Calculated properties

Compound; Case; Theory; Remark; Result
gaseous Se(iPr)2⁻; doublet, in loosely held pieces, anion of: diisopropylselenium; ωB97X-D3(BJ); the ion is at best metastable; zero-point energy 4.981 eV
gaseous MoCp(OH); name: (cyclopentadienyl)(hydroxo)molybdenum; B2GP-PLYP-D3(BJ)//ωB97X-D3(BJ); "not checked against measurements; spin-contaminated; an electronic state is unsure"; "electron affinity at the fixed neutral geometry -0.12 eV; EA_adiab -0.08 eV; vertical photodetachment energy of the anion -0.09 eV"
am-InGaZnO4; "In atom (bonded to 4 O; to 5 O without the defect; 3.09 Å from the defect) at an O vacancy holding one H (charge -1; as H on metal; the missing O was bonded to 1 In, 1 Ga and 2 Zn; nearest metals Ga at 1.7 Å, Zn at 2.0 Å, Zn at 2.4 Å, In at 3.1 Å and Ga at 3.2 Å)"; r²SCAN; "not checked against measurements; a learned potential made the glass; it may ionize in a larger cell; metals trap two of the electrons, and in HSE06 such forms are almost never as stable as charge +1; without the cell's charged background, about 0.2 eV higher per unit of positive charge; with the core hole its sign may differ"; "In 1s binding energy shift without final-state effects, relative to the In average in the defect-free film -0.03 eV; ΔEB(In 1s, initial state) with respect to the same site in the defect-free cell 0.30 eV"
cleavage of the Si–F bond in Si(OH)3-F by aqueous NH3; associative attack at 1 molar etchant, with 3 more water molecules included explicitly; r²SCAN-D4/SMD//B3LYP-D4; this method missed its lab check; "ΔGRC relative to isolated reactants (T = 25 °C) 4.9 kJ mol⁻¹; relative Gibbs energy of TS1 (Si-N formation, 25 °C, separated reactants taken as zero) 35.3 kJ mol⁻¹; relative Gibbs energy of the intermediate adduct (25 °C, separated reactants taken as zero) 16.9 kJ mol⁻¹; Gibbs free energy change ΔG on going from the separated reactants to the second TS (Si–F scission) at 25 °C 62.1 kJ mol⁻¹; free energy of the product complex with respect to the isolated reactants at 25 °C 55.1 kJ mol⁻¹"
two H trapped at one O vacancy in amorphous Ga2O3; averaged over sites; r²SCAN + transition-state theory; "a learned potential made the glass; not checked against measurements"; "log10 of the hop rate (s⁻¹) for the lowest-barrier H jump between metal atoms, charge state 0, 100 °C 1.1; log10 of the hop rate (s⁻¹) for the lowest-barrier H jump between metal atoms, charge state 0, 250 °C 4.5; log10 of the hop rate (s⁻¹) for the lowest-barrier H jump between metal atoms, charge state 0, 400 °C 6.4"
Br in place of one Al atom 2.3 Å below the Al-terminated θ-CuAl2(001) surface; Br relaxes off the site; r²SCAN+rVV10 on rescaled rev-vdW-DF2 geometries; "the same calculation in rev-vdW-DF2 missed its lab check on pure metals; metastable, as a structure with a displaced host atom lies over 1 eV lower"; "substitutional formation energy E_f (μ_Br from gaseous HBr minus 1/2 H2, μ_Al from bulk solid Al) 2.67 eV; solute segregation energy (zero at the corresponding site 4.7 Å deep, negative where this site is more stable) 0.25 eV"
Ti(N(CH3)2)3 adsorbed on Si-terminated TiSi(210) (axes b < c < a); -; rev-vdW-DF2; this method missed its lab check; energy of formation from Ti(s), CH4(g), NH3(g) and H2(g) 1.94 eV
gas-phase dissociative electron attachment e⁻ + SiMe2(NHSiMe3) → SiMe2 + NHSiMe3⁻; -; B2GP-PLYP-D3(BJ)//ωB97X-D3(BJ); not checked against measurements; 0 K thermochemical threshold energy 2.03 eV
bare Mo(110); inhibitor layer of 1-hexyne (bound by BuCCH → C6H9* + ½ H2), 1.54 nm² cell, 0.7 molecules per nm²; r²SCAN+rVV10; -; "covered area fraction (van der Waals spheres) 0.23; widest opening diameter 8.9 Å; mean thickness of the molecular layer, from the surface to each molecule's top atom 4.9 Å"
the gas-phase reaction SnCl3(NHtBu) → SnCl3 + NHtBu; -; a collision-limit estimate on ωB97M-V//PBE0-D3(BJ); not checked against measurements; "maximum possible log10 k∞ at 200 °C, k∞ in s⁻¹ -11.2; maximum possible log10 k∞ at 300 °C, k∞ in s⁻¹ -5.7; maximum possible log10 k∞ at 400 °C, k∞ in s⁻¹ -1.9"
molecular N2 interstitial defect in amorphous InZnO (In/Zn = 1/2); εF at the CBM, chemical potential taken from N2 gas; HISS; "a learned potential made the glass; not checked against measurements; without dispersion"; standard deviation σ of ΔEf(q = 0) over sites adjoining voids 0.53 eV
single gas-phase pair of neutral P and Cu atoms; ΔE = E_pair − ΣE_atom, lowest electronic state identified; scalar-relativistic PBE0; not checked against measurements; "E_int at R = 1.1 Å 35.18 eV; E_int at R = 1.2 Å 21.88 eV; E_int at R = 1.3 Å 13.24 eV; E_int at R = 1.4 Å 7.510 eV; E_int at R = 1.5 Å 3.707 eV; E_int at R = 1.6 Å 1.220 eV"
gas-phase dissociative electron attachment e⁻ + AcOEt → OAc + C2H5⁻; parent molecule: ethyl acetate; r²SCAN-D4//ωB97X-D3(BJ); not checked against measurements; 0 K thermochemical threshold energy 3.68 eV
[Fe(OH)4]⁻ anion in water; tetrahedral, sextet; B3LYP-D4/C-PCM with no outer waters; -; harmonic frequency of the highest-energy normal mode 3805 cm⁻¹
structurally amorphous Rh35Al65; structure obtained by quenching the liquid; r²SCAN on PBEsol geometries; a learned potential made the glass; DOS at the Fermi level 0.28 states/(eV atom)
m-HfO2(-111), initially bare, θ(HF) = 0.8 nm⁻²; reaction HF(g) → HF(surface, split or whole), 1.31 nm^2 surface supercell; HSE06//r²SCAN+rVV10; "not checked against measurements; a rebuilt layer, which a real surface needn't reach"; mean energy change of the reaction on going from zero to this coverage -1.87 eV